Simulation summary

Within r2SCAN, Cu₁₂Ga₃Al (space group No. 123) is found to have an intensity reflection coefficient at 450 nm of 59 %, an intensity reflection coefficient at 550 nm of 58 %, an intensity reflection coefficient at 633 nm of 68 % and an intensity reflection coefficient at 650 nm of 71 %.
Rb₂Sc₂Sb₂S (space group No. 139) was studied in r²SCAN+rVV10, where its intensity reflection coefficient at 450 nm equals 41 %, its intensity reflection coefficient at 550 nm equals 36 %, its intensity reflection coefficient at 633 nm equals 30 % and its intensity reflection coefficient at 650 nm equals 30 %.
Within r²SCAN+rVV10, Hg₅Te₄S (space group No. 160) is found to have an intensity reflection coefficient at 450 nm of 32 %, an intensity reflection coefficient at 550 nm of 38 %, an intensity reflection coefficient at 633 nm of 39 % and an intensity reflection coefficient at 650 nm of 38 %.
Li₄Ba₂GeSi (space group No. 25) was studied in r2SCAN, where its intensity reflection coefficient at 450 nm equals 45 %, its intensity reflection coefficient at 550 nm equals 44 %, its intensity reflection coefficient at 633 nm equals 42 % and its intensity reflection coefficient at 650 nm equals 42 %.